Computed values

MnRuSe2 (P-4m2), sheet, 2 layers
functional: rVV10
N(E) within ~0.2 eV of EF: 0.552 states/eV per atom
spin polarization near the Fermi level: -6.03 %
largest local spin magnetic moment μ_spin: 2.640 μ_B

fluorite-type PtSn₂, point defect In_Pt, 1 in 8
functional: GGA-PBEsol
remark: doubtful
N(E) within ~0.4 eV of EF: 0.477 states/eV per atom

Br₂LuS₂Sc, point defect Se_Br (next to 2 Lu) in a sheet, 1 in 12
functional: r²SCAN+D3(BJ)
net spin magnetization integrated over the cell: 1 μ_B
largest local spin magnetic moment μ_spin: 0.683 μ_B

CrMnSiV (F-43m, #216)
functional: PET-OMat-S (machine-learned potential)
longitudinal wave velocity of the polycrystalline aggregate: 7.289 km/s
polycrystalline transverse sound velocity: 4.182 km/s
Debye temperature derived from elastic moduli: 606.4 K